Simulation summary

| crystal | space group | case | theory | remark | result |
|---|---|---|---|---|---|
| F- and NH-bearing amorphous Si₃N₄, restructured, with 3.4 N/nm² swapped for 3 F apiece | - | 1.16 nm² supercell | r2SCAN+rVV10 | a rebuilt layer, which a real surface needn't reach; one patch of a glass that a learned potential made | nbb,broken per simulation cell 6 |
| a-InZnO (In:Zn = 5:1) | - | O atom (bonded to 4 In; 2.80 Å from the defect) at an O vacancy holding one H (charge +1; as H on metal; the missing O was bonded to 2 In and 1 Zn; nearest metals Zn at 1.9 Å, In at 2.2 Å, In at 2.5 Å, Zn at 3.2 Å and In at 3.2 Å) | r2SCAN meta-GGA | not checked against measurements; a learned potential made the glass; without the cell's charged background, about 0.2 eV higher per unit of positive charge; with the core hole its sign may differ | O 1s binding energy shift in the initial-state approximation, relative to the O mean in the pristine film 0.16 eV; initial-state O 1s core-level shift (CLS) from the same atom's binding energy in the pristine structure 0.15 eV |
| first transition state in the aqueous cleavage of the Ga-O bond of Ga(OH)2(H2O)-OZn(OH)(H2O)2 (a cluster model of an oxide of In, Ga, Zn or Sn, such as IGZO or ITO) by HF | - | 3 further explicit waters, etchant at 1 mol/L, a path on which the metal first binds the new group; at this point: Ga-F forms | ωB97M-V/SMD//B3LYP-D4 | - | Wiberg bond order of the Ga–F bond being formed 0.14 |
| 3C-CSi | F4̄3m | complex formed by Si-site Al and Si-site B (Al_Si–B_Si), 3C polytype, charge -1, Cs symmetry, local vibrational mode: the 2nd highest of 2, mainly a stretch of C-B, in a phonon gap | r2SCAN meta-GGA | its lab check passed, but had no case like this | ¹¹B→¹⁰B isotope shift of the harmonic frequency for the defect's B atom 6.3 cm⁻¹; ¹²C→¹³C isotope shift of the harmonic frequency for one C atom 1.74 Å from the defect's B -15.0 cm⁻¹ |
| a-InZnO (In:Zn = 1:2) | - | O atom (bonded to 4 Zn; 3.66 Å from the defect) at an O vacancy holding one H (charge +1; as H on metal; the missing O was bonded to 4 Zn; nearest metals Zn at 1.8 Å, Zn at 1.8 Å, Zn at 2.0 Å, Zn at 2.4 Å and Zn at 3.1 Å) | r2SCAN meta-GGA | such values missed their lab check; a learned potential made the glass | ¹⁷O C_Q 2.61 MHz; electric-field-gradient (EFG) asymmetry η 0.68 |
| clean GaAs(110) surface | - | reaction AsH2C(CH3)3(g) → AsHC(CH3)3* + H* (dissociative adsorption; AsHC(CH3)3 goes to the Ga atom and H to the As atom) at two bonded surface atoms (bare Ga and bare As), 1.35 nm² supercell | r2SCAN+rVV10 | - | R(As-Ga) in the transition-state geometry, new bond 2.46 Å; R(H-As) in the transition-state geometry, new bond 1.76 Å; transition-state interatomic distance of the As–H bond broken in the reaction 1.89 Å; lower bound on the size of the imaginary frequency along the reaction coordinate at the TS 666 cm⁻¹ |
| Al₂Pt | Fm3̄m | CaF2-type, [110] compression, all other stresses relaxed to zero | r2SCAN meta-GGA | past the first instability in r2SCAN | transverse strain ε_[001] under an applied compressive strain of 6% 3.7 %; transverse strain ε_[001] under an applied compressive strain of 7% 4.4 %; transverse strain ε_[001] under an applied compressive strain of 7.5% 4.8 %; transverse strain ε_[001] under an applied compressive strain of 8% 5.2 % |
| O₂Si | P4₁2₁2 | α-cristobalite type, uniaxial-stress tension in the [100] direction, remaining stresses relaxed | r2SCAN meta-GGA | - | true stress at 1% elongation 0.59 GPa; true stress at 2.5% elongation 1.38 GPa; true stress at 5% elongation 2.70 GPa; true stress at 6.2% elongation 3.38 GPa; true stress at 6.9% elongation 3.65 GPa; true stress at 7.5% elongation 4.11 GPa |
| monoclinic HfO₂ | P2₁/c | complex formed by Hf-site Si and Hf-site W (Si_Hf–W_Hf), μ_tot(q = 0) = 2 μB, μ_tot(q = -1) = 1 μB, q = -1 in a metastable atomic configuration | HSE06 hybrid DFT | such barriers missed their lab check, and real ones can be far lower | classical e⁻ capture barrier (CCD curve crossing, q_initial = 0) 0.01 eV; electron capture barrier from Marcus theory (initial charge state 0) 0.02 eV |
| As₂GaIn | - | recoiling Ga atom, zinc blende with CuAu-type order, bonded to 4 As, 144-atom cell at 0 K, knock-on along [-0.75 1 0.93], 65° off the nearest bond, miss distance 2.0 Å at the In atom 3.6 Å ahead, one trajectory, 8.29 eV recoil | r2SCAN molecular dynamics | - | PKA displacement at t = 653.15 fs 4.90 Å |
| (111) surface of iridium with 25% of its fcc hollows occupied by oxygen in a 2×2 superstructure | - | Si atom (bonded to 3 H, and to Ir of the surface) of intact adsorbed SiH3, coverage 0.98 × 10¹⁴ cm⁻² | r2SCAN ΔSCF on r2SCAN+rVV10 geometries | its lab check passed, but had no case like this; at best metastable, as a reacted form is lower | binding energy of the Si 2p3/2 photoemission line (zero at the Fermi level, calibrated using one measured line) 98.63 eV |
| Si(100)-(2×1), with one H on each dimer atom | - | one impact of a neutral 50 eV Ar atom, incident along the normal, on a line that passes 0.35 Å from H 1.4 Å above the top and 0.28 Å from Si at the top, slab at 0 K, depths below the host's highest atom, negative above it | r2SCAN molecular dynamics | one trajectory, not a mean | projectile depth at 23.9 fs -1.04 Å; projectile depth at 34.4 fs -0.56 Å; projectile depth at 97.6 fs 0.33 Å; projectile depth at 192.2 fs -0.55 Å; projectile depth at 242.8 fs -1.55 Å; projectile depth at 311 fs -3.16 Å |
| hydroxylated wurtzite ZnO(0001) surface with 5.6 OH per nm² in bridge sites | - | Ga atom (in C2H7GaNO; bonded to O and N, and to 2 O of the surface) of the adsorbed product of the step O-Ga(NMe2)2* + H2O → O-Ga(NMe2)(OH)* + HNMe2 (earlier: Ga(NMe2)3 monomer binds at O-H and loses NMe2 as HNMe2), coverage 0.92 × 10¹⁴ cm⁻² | r2SCAN+rVV10 | the slab has an unscreened polarization field; the product may have lower forms | bonded Ga–O distance 1.81 Å; bonded Ga–N distance 1.98 Å; length of the shortest bond from gallium to surface oxygen 1.78 Å; maximum Ga–O bond distance to the substrate 1.92 Å; vertical distance above the highest heavy atom of the adsorbate-free surface 1.4 Å |
| h-BN | P63/mmc | N on B's site next to a vacancy of B, at the measured lattice, charge 0, spin 1/2, about Cs symmetry, nucleus: B with 3 N at 1.38 to 1.55 Å, 3.7 Å from the atom with the most spin | PBEsol on HSE06 geometries | - | a_iso(¹¹B) 6.57 MHz; b(¹¹B) (A∥ = a + 2b) 5.32 MHz; CQ(¹¹B) 2.68 MHz; Voronoi atomic spin population ρ 0.015 electrons |
| Al₂Sc | Fd3̄m | free-standing 0.65 nm thick (111) film, [12̄1] transport at 300 K, 5 atomic layers, two Al-terminated surfaces with an as-cut outer Al–Sc interlayer distance of 1.64 Å | r2SCAN meta-GGA | not checked against measurements; very sensitive to the Fermi level | width-normalized ballistic conductance 3.57 G₀/nm; ballistic conductance per unit cross-sectional area 0.423 ×10¹⁵ S/m²; specific ballistic conductance (G/A) divided by its bulk value 0.773; conductivity ratio σ/σ_bulk assuming equal, constant relaxation times 0.688 |
| monoclinic O₂Zr | P2₁/c | C in an interstitial position (Cᵢ), μ_tot(q = +2) = 0 μB, μ_tot(q = +1) = 1 μB | DD-r2SCAN + one-dimensional multiphonon theory with HSE06 coupling | one charge is never the lowest (negative U); the host also self-traps holes; depends on where the coupling is taken; such values missed their lab check badly, and real capture can be far faster | direct non-radiative multiphonon capture cross-section for holes at 300 K, defect initially in charge state +1 5.2e-24 cm² |